Calculated properties

formula  space group  system  theory  remark  result
Bi<sub>2</sub>TeO<sub>6</sub>  Cmce  -  HSE06  -  computed lowest direct bandgap 2.86 eV; computed band gap in the presence of spin-orbit coupling 2.82 eV
Sc4Bi3Te  Cmmm  interstitial C  r2SCAN+rVV10  sensitive to the k-mesh  binding energy (BE) of one additional C atom -2.09 eV
Mg<sub>7</sub>Ta<sub>16</sub>AsO<sub>48</sub>  Fmmm  (111)-oriented surface  r2SCAN  -  γ<sub>surf</sub> 1.36 J/m²
silver zinc gallium telluride (AgZnGaTe<sub>3</sub>)  C222  -  HSE06  -  computed lowest direct bandgap 1.01 eV; computed band gap in the presence of spin-orbit coupling 0.75 eV